First-principles data

Within r2SCAN+rVV10, the etch step (*N)SiF3 + H(g) → *N• + SiHF3(g) (H• breaking the last Si-N back bond, from the Si side; once the site has reacted with 2 HF) on (0001) face of beta-Si3N4 carrying 6.0 NH2 and 6.0 NH groups per square nanometer (1.50 nm² cell) (remark: the saddle covers only a later part of the step) is found to have a Si-H distance at the transition state (a bond that the reaction forms) of 1.48 Å and a scissile Si–N bond length in the transition structure of 2.33 angstrom.